Simulation summary

Within r²SCAN molecular dynamics, the recoil ejection of SiF from the surface of H-terminated Si(100)-(2×1) (initially one H per dimer atom) with 0.8 H atoms per nm² replaced by F (one run with SiF recoiling as a unit at an initial 8.685 eV along the outward normal, bound to the surface by 3 Si–Si bonds, its Si starting 1.51 Å below the uppermost atom, 1.18 nm² supercell at 0 K) is found to have a Δr_max of the slab atoms as the ejected SiF comes clear of 1.06 Å.
The recoil ejection of SiH from the surface of Si0.5Ge0.5(100)-(2×1), with one H on each dimer atom (kick 25° from the outward normal at a random open azimuth to the group SiH as a whole, which has 3 Si-Ge bonds to the surface and whose Si lies 1.47 Å below the highest atom, 1.22 nm² cell at 0 K, one trajectory after a recoil of 8.095 eV) was studied in r²SCAN molecular dynamics, where its Δr_max of the slab atoms as the ejected SiH comes clear equals 1.22 Å.
Within r²SCAN molecular dynamics, the recoil ejection of MgF from the surface of fluorinated MgO(111), with 13.1 bridging F per nm² (kick along the outward normal to the group MgF as a whole with ligands that it shared with its neighbours, which has 3 Mg-O, 2 Mg-F and 2 F-Mg bonds to the surface and whose Mg lies 0.96 Å below the highest atom, 0.91 nm² cell at 0 K, one trajectory after a recoil of 14.01 eV) is found to have a Δr_max of the slab atoms as the ejected MgF comes clear of 0.46 Å.
Within r²SCAN molecular dynamics, the recoil ejection of TiO from the surface of O/TiN(100) at a coverage of 1.4 atoms/nm² on the initially bare surface (7.891 eV center-of-mass recoil of TiO along the outward normal, with its Ti atom 1.66 Å below the highest atom and 5 Ti-N bonds to the substrate, cell area 0.71 nm², T = 0 K, one trajectory) is found to have a Δr_max of the slab atoms as the ejected TiO comes clear of 0.15 Å.